Calculated properties

DFT-LDA run on Ir4In4AlB (iridium indium aluminum boride) (C2/m) (remark: doubtful: it includes the strain energy of another functional's geometry) finished: mixing energy relative to Ir2In2B and Ir2In2Al in the Immm structure = -24.24 meV/atom